Relaxed structures from a DFT study of the reaction O-Si(NMe2)3* + NH3 → O-Si(NH2)(NMe2)2* + HNMe2 (co-reactant's ligand exchange; following O-H* + Si(NMe2)4 → O-Si(NMe2)3* + HNMe2; the grafted Si is bonded to one O of the surface) on α-cristobalite SiO2(101) with 4.9 single silanols per nm²

They can include metastable forms, forms that only their symmetry keeps from distorting, and reference structures, such as a clean host or a free molecule. Many lattices were held, and may come from another functional. Learned potentials proposed many of the starting structures, and made any amorphous part.

A slab (6 C, 36 H, 4 N, 64 O and 33 Si atoms), relaxed in r2SCAN+rVV10 with the first 40 atoms held:
143
Lattice="12.8567 0 0 -2.0524 12.6918 0 0 0 25" pbc="T T F"
H 7.08 2.814 6
H 3.353 5.987 6
H -0.375 9.16 6
H 8.755 12.333 6
H 1.73 0.184 6.474
H 10.859 3.357 6.474
H 7.132 6.53 6.474
H 3.405 9.703 6.474
O 5.86 1.102 7.332
O 2.133 4.275 7.332
O 11.262 7.448 7.332
O 7.535 10.621 7.332
Si 6.589 2.542 7.355
Si 2.862 5.715 7.355
Si -0.866 8.888 7.355
Si 8.264 12.061 7.355
Si 2.254 0.294 7.843
O 9.266 0.518 7.774
Si 11.383 3.467 7.843
O 5.539 3.691 7.774
Si 7.656 6.64 7.843
O 1.812 6.864 7.774
Si 3.929 9.813 7.843
O 10.942 10.037 7.774
O 0 2.816 7.898
O 9.129 5.989 7.898
O 5.402 9.162 7.898
O 1.675 12.335 7.898
Si 5.232 0.017 8.345
O 2.383 1.84 8.29
Si 1.505 3.19 8.345
O 11.512 5.013 8.29
Si 10.634 6.363 8.345
O 7.785 8.186 8.29
Si 6.907 9.536 8.345
O 4.058 11.358 8.29
O 7.806 2.577 8.414
O 4.078 5.75 8.414
O 0.351 8.923 8.414
O 9.48 12.096 8.414
Si 10.777 11.24 8.847
Si 9.108 1.719 8.855
O 10.409 2.677 8.867
Si 5.376 4.892 8.856
O 6.682 5.845 8.869
Si 1.65 8.066 8.853
O 2.955 9.02 8.869
O -0.771 12.19 8.869
O 5.243 0.621 9.85
O 1.531 3.877 9.795
O 10.64 6.983 9.839
O 6.973 10.174 9.818
O 10.548 10.676 10.342
O 8.932 1.14 10.353
O 5.163 4.32 10.356
O 1.445 7.508 10.358
O 0.153 2.138 11.182
Si 0.881 3.586 11.233
O 5.5 8.506 11.217
Si 4.636 0.375 11.326
O 9.222 5.338 11.323
Si 10.007 6.756 11.306
Si 6.298 9.921 11.253
O 1.8 11.648 11.336
O -0.181 4.744 11.597
O 5.281 11.135 11.553
O 3.611 1.57 11.692
O 9.003 7.97 11.658
Si 9.426 1.336 11.885
Si 5.661 4.507 11.887
Si 1.945 7.664 11.889
Si 11.075 10.871 11.857
O -0.319 10.205 12.01
O 10.919 0.759 12.111
O 7.129 3.873 12.087
O 3.432 7.072 12.076
Si 12.469 1.129 12.339
O 9.51 2.898 12.284
O 2.073 3.649 12.314
O 5.784 6.067 12.289
Si 4.978 7.462 12.347
O -1.618 12.43 12.26
O 5.811 0.378 12.441
Si 8.66 4.267 12.408
O 11.194 6.768 12.409
O 2.035 9.214 12.356
O 7.441 9.926 12.393
Si 1.196 10.595 12.402
O 8.409 0.514 12.837
Si 3.337 2.748 12.774
Si -0.366 5.865 12.756
O 0.926 6.839 12.838
Si 8.783 9.111 12.795
O 10.048 10.118 12.848
Si 5.088 12.19 12.774
O 4.643 3.707 12.865
O -0.148 1.861 13.78
O 5.277 8.106 13.813
O 8.753 4.876 13.91
H 5.176 9.065 13.912
O 1.294 11.241 13.875
H 0.79 1.931 14.04
O 4.959 11.348 14.139
O 2.838 2.164 14.191
H 6.328 2.227 14.214
H -0.476 4.186 14.218
O -0.666 5.133 14.178
H 9.622 5.157 14.221
O 8.628 8.476 14.275
H -0.313 9.223 14.309
H 7.794 8.022 14.443
H 3.114 1.331 14.655
H 4.148 11.339 14.739
H 2.724 9.055 14.857
H 7.612 1.619 14.986
N 6.714 2.069 15.141
C -0.42 9.108 15.387
H 6.93 2.995 15.501
Si 1.364 11.308 15.503
H 11.361 9.081 15.603
H -1.1 12.546 15.631
H 0.007 8.133 15.669
H 4.199 9.131 15.831
C 3.142 9.404 15.805
N 3.012 10.871 15.929
N 3.004 0.212 16.041
N 0.219 10.199 16.1
H 1.342 1.484 16.216
C 1.576 0.42 16.325
H 4.84 1.194 16.447
H 2.632 8.876 16.623
H 3.392 2.107 16.825
C 3.833 1.106 16.859
H 4.69 10.851 17.172
C 3.694 11.304 17.156
H 3.828 12.382 17.169
H 1.312 0.12 17.347
C 0.057 10.095 17.537
H -1.005 10.12 17.82
H 3.877 0.793 17.911
H 0.483 9.159 17.931
H 0.557 10.926 18.046
H 3.169 10.99 18.069

A slab (6 C, 36 H, 4 N, 64 O and 33 Si atoms), relaxed in r2SCAN+rVV10 with the first 40 atoms held:
143
Lattice="12.8567 0 0 -2.0524 12.6918 0 0 0 25" pbc="T T F"
H 7.08 2.814 6
H 3.353 5.987 6
H -0.375 9.16 6
H 8.755 12.333 6
H 1.73 0.184 6.474
H 10.859 3.357 6.474
H 7.132 6.53 6.474
H 3.405 9.703 6.474
O 5.86 1.102 7.332
O 2.133 4.275 7.332
O 11.262 7.448 7.332
O 7.535 10.621 7.332
Si 6.589 2.542 7.355
Si 2.862 5.715 7.355
Si -0.866 8.888 7.355
Si 8.264 12.061 7.355
Si 2.254 0.294 7.843
O 9.266 0.518 7.774
Si 11.383 3.467 7.843
O 5.539 3.691 7.774
Si 7.656 6.64 7.843
O 1.812 6.864 7.774
Si 3.929 9.813 7.843
O 10.942 10.037 7.774
O 0 2.816 7.898
O 9.129 5.989 7.898
O 5.402 9.162 7.898
O 1.675 12.335 7.898
Si 5.232 0.017 8.345
O 2.383 1.84 8.29
Si 1.505 3.19 8.345
O 11.512 5.013 8.29
Si 10.634 6.363 8.345
O 7.785 8.186 8.29
Si 6.907 9.536 8.345
O 4.058 11.358 8.29
O 7.806 2.577 8.414
O 4.078 5.75 8.414
O 0.351 8.923 8.414
O 9.48 12.096 8.414
Si 1.649 8.066 8.848
Si 10.776 11.242 8.844
Si 9.101 1.715 8.858
O 10.408 2.669 8.867
Si 5.379 4.896 8.855
O 6.686 5.846 8.866
O 2.954 9.017 8.869
O -0.77 12.188 8.869
O 5.249 0.624 9.846
O 1.574 3.817 9.834
O 10.637 6.976 9.841
O 7.002 10.169 9.815
O 8.873 1.133 10.345
O 1.423 7.487 10.342
O 10.529 10.688 10.339
O 5.177 4.368 10.368
O 0.097 2.08 11.122
O 5.529 8.472 11.178
Si 6.312 9.896 11.239
Si 4.665 0.342 11.324
Si 0.888 3.492 11.251
O 9.258 5.28 11.315
Si 10.02 6.711 11.309
O 1.81 11.622 11.296
O 5.279 11.091 11.521
O -0.138 4.684 11.617
O 3.631 1.527 11.713
O 9.011 7.909 11.695
Si 9.354 1.275 11.885
Si 5.656 4.555 11.905
Si 1.945 7.64 11.863
Si 11.062 10.864 11.851
O 10.855 0.68 12.03
O 3.435 7.059 12.025
O -0.327 10.207 11.966
O 7.115 3.905 12.116
Si 12.38 1.094 12.279
O 9.465 2.835 12.305
Si 4.962 7.498 12.345
O 2.018 9.189 12.33
O -1.656 12.421 12.294
O 5.823 0.323 12.441
O 1.988 3.412 12.44
Si 8.664 4.235 12.414
O 5.78 6.104 12.364
O 11.226 6.718 12.392
O 7.449 9.88 12.389
Si 1.192 10.576 12.356
O 8.381 0.434 12.85
Si 3.395 2.685 12.818
O 4.586 3.772 12.83
Si -0.336 5.822 12.753
O 0.951 6.804 12.834
Si 8.791 9.078 12.804
O 10.055 10.088 12.84
Si 5.072 12.073 12.812
O 12.513 1.897 13.707
O 5.148 8.237 13.784
H 5.122 9.216 13.829
O 1.267 11.21 13.835
O 8.795 4.87 13.904
H 0.567 2.083 13.968
O 4.821 11.231 14.128
H -0.621 4.139 14.17
O -0.614 5.106 14.19
H 9.671 5.148 14.196
H -0.246 9.119 14.238
O 3.298 2.11 14.329
O 8.667 8.483 14.306
H 7.874 7.968 14.487
H 2.853 1.292 14.675
H 2.013 8.437 14.688
H 4.683 0.672 14.899
H 3.718 12.065 14.88
H -1.356 12.078 15.03
H 3.613 10.249 15.066
C -0.493 9.084 15.299
H 11.274 9.221 15.38
N 2.897 12.517 15.408
Si 1.35 11.3 15.458
H 3.457 7.975 15.606
C 2.546 8.577 15.624
H -0.262 8.069 15.66
N 2.907 10.001 15.791
H 0.557 0.926 15.892
C -1.05 12.617 15.927
N 2.462 0.05 15.993
N 0.203 10.112 16.048
H 5.315 0.142 16.299
H 1.903 8.27 16.447
H -1.473 12.106 16.801
H 2.399 1.934 16.94
C 2.796 0.926 17.115
C 3.579 10.165 17.099
H 4.332 9.384 17.231
H 4.089 11.126 17.156
H 3.871 1.032 17.261
C -0.112 10.042 17.454
H -1.201 10.019 17.619
H 0.295 9.135 17.936
H 2.843 10.083 17.903
H 0.289 10.908 17.994
H 2.363 0.561 18.058

A slab (6 C, 36 H, 4 N, 64 O and 33 Si atoms), relaxed in r2SCAN+rVV10 with the first 40 atoms held:
143
Lattice="12.8567 0 0 -2.0524 12.6918 0 0 0 25" pbc="T T F"
H 7.08 2.814 6
H 3.353 5.987 6
H -0.375 9.16 6
H 8.755 12.333 6
H 1.73 0.184 6.474
H 10.859 3.357 6.474
H 7.132 6.53 6.474
H 3.405 9.703 6.474
O 5.86 1.102 7.332
O 2.133 4.275 7.332
O 11.262 7.448 7.332
O 7.535 10.621 7.332
Si 6.589 2.542 7.355
Si 2.862 5.715 7.355
Si -0.866 8.888 7.355
Si 8.264 12.061 7.355
Si 2.254 0.294 7.843
O 9.266 0.518 7.774
Si 11.383 3.467 7.843
O 5.539 3.691 7.774
Si 7.656 6.64 7.843
O 1.812 6.864 7.774
Si 3.929 9.813 7.843
O 10.942 10.037 7.774
O 0 2.816 7.898
O 9.129 5.989 7.898
O 5.402 9.162 7.898
O 1.675 12.335 7.898
Si 5.232 0.017 8.345
O 2.383 1.84 8.29
Si 1.505 3.19 8.345
O 11.512 5.013 8.29
Si 10.634 6.363 8.345
O 7.785 8.186 8.29
Si 6.907 9.536 8.345
O 4.058 11.358 8.29
O 7.806 2.577 8.414
O 4.078 5.75 8.414
O 0.351 8.923 8.414
O 9.48 12.096 8.414
Si 10.779 11.24 8.846
Si 9.11 1.722 8.852
O 10.41 2.679 8.865
Si 5.376 4.89 8.858
O 6.68 5.845 8.867
Si 1.648 8.066 8.853
O 2.956 9.016 8.868
O -0.773 12.192 8.867
O 5.239 0.622 9.85
O 1.532 3.863 9.802
O 10.665 7.005 9.823
O 6.948 10.142 9.841
O 10.551 10.668 10.336
O 8.945 1.158 10.355
O 5.171 4.313 10.356
O 1.423 7.509 10.355
O 0.137 2.13 11.196
Si 0.873 3.574 11.235
O 9.181 5.331 11.202
O 5.437 8.502 11.244
Si 4.606 0.357 11.315
Si 9.978 6.741 11.253
Si 6.26 9.902 11.277
O 1.754 11.633 11.269
O -0.193 4.74 11.575
O 8.963 7.946 11.592
O 5.281 11.14 11.592
O 3.591 1.56 11.692
Si 9.417 1.375 11.89
Si 5.638 4.512 11.897
Si 1.889 7.669 11.896
Si 11.039 10.859 11.864
O 7.12 3.918 12.129
O 3.358 7.038 12.104
O -0.358 10.201 12.065
O 10.9 0.79 12.151
O 9.513 2.943 12.278
O 2.05 3.632 12.332
O 5.735 6.08 12.28
O -1.66 12.416 12.269
O 5.764 0.332 12.446
Si 12.457 1.131 12.364
Si 8.662 4.311 12.358
O 11.128 6.732 12.392
Si 4.897 7.457 12.362
O 1.993 9.216 12.362
O 7.383 9.844 12.445
Si 1.171 10.61 12.383
Si -0.419 5.849 12.733
O 8.369 0.586 12.821
Si 3.32 2.73 12.787
O 0.854 6.845 12.834
Si 8.755 9.043 12.769
O 9.974 10.105 12.816
Si 5.087 12.224 12.791
O 4.617 3.705 12.862
O -0.123 1.848 13.806
O 8.869 5.038 13.808
O 5.002 8.112 13.844
O 1.325 11.353 13.804
H 5.704 8.746 14.035
H 0.818 1.9 14.064
H 9.777 5.022 14.146
O -0.757 5.096 14.14
O 2.827 2.137 14.204
H -0.476 4.173 14.214
H 8.586 7.349 14.21
O 8.613 8.315 14.21
O 5.056 11.516 14.23
H 4.259 11.094 14.646
H 3.222 1.355 14.711
H -1.156 11.488 14.685
H 3.037 7.484 14.88
H 5.719 0.58 15.165
H 11.104 9.979 15.396
Si 1.525 11.34 15.423
H 0.724 7.509 15.493
C -1.197 10.903 15.606
H 1.416 5.898 15.782
H 2.947 9.486 15.817
N 2.987 10.524 15.8
N 3.756 0.325 15.914
N 2.789 7.542 15.863
C 5.103 0.902 16.003
H 5.036 1.995 15.98
C 1.47 6.959 16.071
N 0.143 10.615 16.092
H -1.778 11.481 16.342
H 3.833 5.756 16.427
H 4.798 7.249 16.381
C 3.816 6.841 16.625
H 3.471 10.838 16.633
H 1.909 0.4 16.937
H 5.613 0.617 16.936
C 2.922 0.794 17.025
H 2.867 1.888 17.001
H 1.207 7.034 17.13
H -0.471 9.068 17.369
C 0.142 9.977 17.393
H 3.632 6.983 17.695
H 1.156 9.687 17.68
H 3.329 0.495 18.003
H -0.27 10.634 18.176

A slab (6 C, 36 H, 4 N, 64 O and 33 Si atoms), relaxed in r2SCAN+rVV10 with the first 40 atoms held:
143
Lattice="12.8567 0 0 -2.0524 12.6918 0 0 0 25" pbc="T T F"
H 7.08 2.814 6
H 3.353 5.987 6
H -0.375 9.16 6
H 8.755 12.333 6
H 1.73 0.184 6.474
H 10.859 3.357 6.474
H 7.132 6.53 6.474
H 3.405 9.703 6.474
O 5.86 1.102 7.332
O 2.133 4.275 7.332
O 11.262 7.448 7.332
O 7.535 10.621 7.332
Si 6.589 2.542 7.355
Si 2.862 5.715 7.355
Si -0.866 8.888 7.355
Si 8.264 12.061 7.355
Si 2.254 0.294 7.843
O 9.266 0.518 7.774
Si 11.383 3.467 7.843
O 5.539 3.691 7.774
Si 7.656 6.64 7.843
O 1.812 6.864 7.774
Si 3.929 9.813 7.843
O 10.942 10.037 7.774
O 0 2.816 7.898
O 9.129 5.989 7.898
O 5.402 9.162 7.898
O 1.675 12.335 7.898
Si 5.232 0.017 8.345
O 2.383 1.84 8.29
Si 1.505 3.19 8.345
O 11.512 5.013 8.29
Si 10.634 6.363 8.345
O 7.785 8.186 8.29
Si 6.907 9.536 8.345
O 4.058 11.358 8.29
O 7.806 2.577 8.414
O 4.078 5.75 8.414
O 0.351 8.923 8.414
O 9.48 12.096 8.414
Si 9.099 1.721 8.842
O 10.411 2.666 8.87
Si 5.381 4.892 8.856
O 6.682 5.849 8.866
Si 1.65 8.065 8.858
O 2.956 9.018 8.866
Si 10.778 11.239 8.854
O -0.773 12.192 8.868
O 5.234 0.629 9.847
O 1.54 3.834 9.821
O 10.677 7.007 9.82
O 6.973 10.165 9.823
O 8.812 1.16 10.325
O 5.219 4.317 10.361
O 1.457 7.507 10.366
O 10.566 10.676 10.355
O 9.3 5.262 11.213
O 5.526 8.448 11.193
Si 4.647 0.355 11.329
O 0.171 2.126 11.257
Si 0.927 3.561 11.284
Si 10.038 6.706 11.264
Si 6.3 9.871 11.25
O 1.794 11.637 11.304
O 8.983 7.875 11.623
O 5.266 11.063 11.57
O -0.123 4.732 11.651
O 10.883 0.652 11.825
Si 9.408 1.299 11.816
O 3.637 1.54 11.758
Si 5.723 4.505 11.892
Si 1.944 7.678 11.903
Si 11.058 10.841 11.889
O 7.207 3.908 12.12
O 3.431 7.079 12.106
O -0.325 10.218 12.073
Si 12.367 1.076 12.3
O 9.574 2.845 12.278
O 5.817 6.07 12.292
Si 4.978 7.445 12.349
O -1.694 12.396 12.334
O 5.848 0.335 12.415
O 2.119 3.604 12.37
Si 8.763 4.245 12.363
O 11.2 6.738 12.384
O 2.033 9.229 12.351
O 7.447 9.875 12.389
Si 1.203 10.617 12.416
O 8.433 0.494 12.818
Si 3.408 2.733 12.832
Si -0.355 5.863 12.798
Si 8.764 9.014 12.755
O 10.03 10.019 12.834
Si 5.128 12.165 12.75
O 4.702 3.71 12.855
O 0.933 6.849 12.86
O 12.363 1.727 13.795
O 9.009 4.944 13.819
O 5.162 8.177 13.8
H 12.016 2.626 13.856
O 1.367 11.325 13.852
H 9.933 4.965 14.118
H 6.072 8.231 14.128
O -0.744 5.175 14.203
O 8.436 8.302 14.184
H 4.726 10.511 14.193
O 5.04 11.424 14.188
O 3.043 2.225 14.315
H 8.73 7.388 14.285
H 1.021 0.036 14.829
H 3.285 1.371 14.764
H -0.081 4.641 14.783
H 5.559 0.294 14.887
H 1.333 8.618 14.855
H 10.604 11.462 15.022
H 1.552 3.193 15.188
H 3.038 8.306 15.225
Si 1.24 11.299 15.492
C -1.426 11.983 15.521
C 2.094 8.69 15.635
N 0.821 3.682 15.713
C 5.17 0.658 15.832
H 5.194 1.755 15.823
N -0.385 11.063 15.936
N 3.791 0.195 16.015
H 0.252 2.959 16.144
N 2.229 10.059 16.105
H -1.852 12.521 16.385
H 1.276 4.192 16.462
H 1.785 8.022 16.455
H 11.225 9.455 16.488
H 5.838 0.309 16.63
C -0.84 10.091 16.907
H 4.115 9.898 17.044
C 3.223 0.739 17.246
H 3.178 1.834 17.18
H -0.015 9.451 17.223
C 3.078 10.183 17.27
H 2.214 0.356 17.406
H 3.086 11.21 17.636
H -1.253 10.583 17.802
H 3.834 0.487 18.126
H 2.727 9.537 18.09

A slab (6 C, 36 H, 4 N, 64 O and 33 Si atoms), relaxed in r2SCAN+rVV10 with the first 40 atoms held:
143
Lattice="12.8567 0 0 -2.0524 12.6918 0 0 0 25" pbc="T T F"
H 7.08 2.814 6
H 3.353 5.987 6
H -0.375 9.16 6
H 8.755 12.333 6
H 1.73 0.184 6.474
H 10.859 3.357 6.474
H 7.132 6.53 6.474
H 3.405 9.703 6.474
O 5.86 1.102 7.332
O 2.133 4.275 7.332
O 11.262 7.448 7.332
O 7.535 10.621 7.332
Si 6.589 2.542 7.355
Si 2.862 5.715 7.355
Si -0.866 8.888 7.355
Si 8.264 12.061 7.355
Si 2.254 0.294 7.843
O 9.266 0.518 7.774
Si 11.383 3.467 7.843
O 5.539 3.691 7.774
Si 7.656 6.64 7.843
O 1.812 6.864 7.774
Si 3.929 9.813 7.843
O 10.942 10.037 7.774
O 0 2.816 7.898
O 9.129 5.989 7.898
O 5.402 9.162 7.898
O 1.675 12.335 7.898
Si 5.232 0.017 8.345
O 2.383 1.84 8.29
Si 1.505 3.19 8.345
O 11.512 5.013 8.29
Si 10.634 6.363 8.345
O 7.785 8.186 8.29
Si 6.907 9.536 8.345
O 4.058 11.358 8.29
O 7.806 2.577 8.414
O 4.078 5.75 8.414
O 0.351 8.923 8.414
O 9.48 12.096 8.414
Si 9.101 1.72 8.845
O 10.409 2.669 8.867
Si 5.378 4.889 8.853
O 6.679 5.848 8.866
Si 1.651 8.065 8.86
O 2.955 9.019 8.866
Si 10.779 11.243 8.856
O -0.769 12.19 8.866
O 5.223 0.637 9.844
O 1.562 3.838 9.814
O 10.677 7.001 9.825
O 6.953 10.16 9.827
O 8.84 1.151 10.329
O 5.196 4.286 10.342
O 1.459 7.516 10.373
O 10.575 10.712 10.371
O 0.156 2.118 11.202
O 9.236 5.3 11.209
O 5.473 8.488 11.22
Si 4.624 0.377 11.321
Si 0.906 3.552 11.254
Si 10.015 6.72 11.264
Si 6.272 9.897 11.261
O 1.772 11.655 11.302
O -0.144 4.743 11.562
O 8.992 7.919 11.611
O 5.263 11.11 11.579
Si 9.408 1.325 11.831
O 3.615 1.562 11.753
O 10.884 0.693 11.906
Si 5.687 4.504 11.871
Si 1.921 7.682 11.918
Si 11.038 10.897 11.911
O 7.164 3.898 12.115
O -0.347 10.27 12.13
O 9.543 2.883 12.249
O 5.797 6.076 12.213
O 3.403 7.091 12.153
Si 12.374 1.148 12.344
Si 8.713 4.263 12.349
O 5.818 0.351 12.413
O 2.07 3.612 12.368
O 11.17 6.72 12.399
Si 4.962 7.447 12.359
O 1.991 9.237 12.372
O 7.423 9.885 12.396
Si 1.194 10.642 12.423
O -1.706 12.44 12.392
Si -0.372 5.831 12.738
O 8.415 0.53 12.824
Si 3.366 2.757 12.826
O 4.657 3.738 12.85
Si 8.753 9.043 12.752
O 10.001 10.068 12.842
Si 5.11 12.201 12.768
O 0.886 6.849 12.853
O 12.391 1.981 13.722
O 8.94 4.963 13.81
O 5.19 8.087 13.835
O 1.401 11.367 13.859
H -0.53 4.074 14.083
H 9.854 4.935 14.134
O -0.695 5.033 14.123
H 6.101 8.294 14.089
H 8.68 7.377 14.24
O 8.454 8.315 14.18
O 5.038 11.503 14.218
O 3.006 2.226 14.307
H 4.283 10.946 14.491
H 5.605 0.814 14.599
H -0.072 1.626 14.595
H -1.118 11.339 14.582
H 3.382 1.425 14.734
H 1.778 8.716 14.889
H -1.188 9.653 15.133
H 3.44 8.272 15.293
C -1.079 10.697 15.461
Si 1.642 11.366 15.474
C 5.377 0.962 15.65
C 2.565 8.829 15.638
H 5.249 2.038 15.816
N 2.901 10.244 15.83
H 1.467 2.007 15.86
N 4.128 0.275 16.007
N 0.692 1.36 15.991
H 1.102 0.439 16.128
H 10.905 10.936 16.085
H 6.236 0.625 16.243
N 0.153 10.924 16.201
H 2.206 8.38 16.576
H 4.799 9.916 16.675
H 0.196 1.612 16.837
C 3.853 10.415 16.919
H 4.069 11.47 17.085
C 3.729 0.68 17.357
H 3.558 1.763 17.381
H -0.062 9.195 17.41
C 0.152 10.271 17.497
H 2.811 0.178 17.661
H 3.482 9.98 17.861
H 1.123 10.378 17.989
H 4.513 0.454 18.096
H -0.61 10.706 18.16

A slab (6 C, 36 H, 4 N, 64 O and 33 Si atoms), relaxed in r2SCAN+rVV10 with the first 40 atoms held:
143
Lattice="12.8567 0 0 -2.0524 12.6918 0 0 0 25" pbc="T T F"
H 7.08 2.814 6
H 3.353 5.987 6
H -0.375 9.16 6
H 8.755 12.333 6
H 1.73 0.184 6.474
H 10.859 3.357 6.474
H 7.132 6.53 6.474
H 3.405 9.703 6.474
O 5.86 1.102 7.332
O 2.133 4.275 7.332
O 11.262 7.448 7.332
O 7.535 10.621 7.332
Si 6.589 2.542 7.355
Si 2.862 5.715 7.355
Si -0.866 8.888 7.355
Si 8.264 12.061 7.355
Si 2.254 0.294 7.843
O 9.266 0.518 7.774
Si 11.383 3.467 7.843
O 5.539 3.691 7.774
Si 7.656 6.64 7.843
O 1.812 6.864 7.774
Si 3.929 9.813 7.843
O 10.942 10.037 7.774
O 0 2.816 7.898
O 9.129 5.989 7.898
O 5.402 9.162 7.898
O 1.675 12.335 7.898
Si 5.232 0.017 8.345
O 2.383 1.84 8.29
Si 1.505 3.19 8.345
O 11.512 5.013 8.29
Si 10.634 6.363 8.345
O 7.785 8.186 8.29
Si 6.907 9.536 8.345
O 4.058 11.358 8.29
O 7.806 2.577 8.414
O 4.078 5.75 8.414
O 0.351 8.923 8.414
O 9.48 12.096 8.414
Si 9.103 1.72 8.848
Si 5.382 4.896 8.841
O 10.409 2.671 8.866
O 6.681 5.854 8.864
Si 1.65 8.064 8.858
O 2.952 9.021 8.866
Si 10.777 11.243 8.852
O -0.768 12.186 8.867
O 1.573 3.814 9.829
O 10.689 7.017 9.817
O 6.944 10.194 9.815
O 5.189 0.551 9.881
O 8.856 1.16 10.339
O 5.225 4.305 10.333
O 1.465 7.48 10.356
O 10.54 10.705 10.355
O 0.178 2.074 11.211
O 9.263 5.301 11.185
O 5.397 8.567 11.162
Si 6.245 9.945 11.24
Si 0.905 3.515 11.264
Si 10.029 6.726 11.252
Si 4.624 0.399 11.393
O -0.158 4.698 11.563
O 8.982 7.904 11.597
O 5.268 11.175 11.594
O 1.733 11.718 11.583
O 3.674 1.669 11.72
Si 9.432 1.344 11.841
Si 5.742 4.593 11.837
O 10.897 0.691 11.928
Si 1.93 7.651 11.9
Si 11.024 10.863 11.89
O 7.19 3.946 12.121
O 5.874 6.172 12.137
O 3.424 7.071 12.131
O -0.379 10.185 12.053
O 9.574 2.905 12.244
Si 8.749 4.285 12.344
Si 4.967 7.499 12.307
O 1.996 9.205 12.33
Si 12.398 1.112 12.368
O 2.045 3.582 12.417
O 11.187 6.718 12.384
O 7.389 9.87 12.378
O -1.694 12.396 12.391
O 5.844 0.444 12.458
Si 1.122 10.553 12.532
Si -0.371 5.806 12.724
Si 8.72 9.029 12.729
O 8.427 0.587 12.849
Si 3.437 2.858 12.791
O 4.669 3.903 12.821
O 0.908 6.795 12.826
O 9.964 10.052 12.813
Si 5.119 12.265 12.788
O 12.444 1.923 13.754
O 8.985 4.998 13.797
O 5.229 8.166 13.773
H -0.525 4.069 14.106
O -0.71 5.025 14.117
H 9.897 4.954 14.126
H 6.154 8.202 14.061
O 1.142 10.996 14.08
H 8.685 7.374 14.231
O 8.4 8.294 14.152
H 4.808 10.592 14.239
O 5.017 11.532 14.227
O 3.297 2.309 14.322
H 0.106 1.562 14.59
H -1.459 10.097 14.661
H 4.129 2.267 14.803
H 2.499 7.302 14.811
H 3.272 8.884 14.969
H 4.413 0.214 15.152
C 2.618 8.171 15.47
H 1.84 1.743 15.577
Si 1.115 10.458 15.641
H 10.486 11.318 15.557
H 0.214 6.994 15.744
C -1.656 10.488 15.658
N 1.004 1.203 15.79
N 1.339 8.777 15.78
H 1.298 0.223 15.859
C 2.719 12.645 16.149
H 5.857 0.105 16.165
H 10.697 9.693 16.229
N -0.418 10.916 16.29
C 0.419 7.849 16.403
H 3.136 7.825 16.379
N 2.398 11.261 16.425
H -0.529 8.335 16.635
H 0.65 1.493 16.694
H 4.315 0.64 16.885
H 0.833 7.446 17.341
H 4.117 10.764 17.534
C 3.022 10.757 17.63
C -0.562 11.129 17.72
H 2.701 9.731 17.824
H -1.364 11.853 17.92
H 0.364 11.527 18.14
H -0.82 10.205 18.26
H 2.766 11.366 18.512
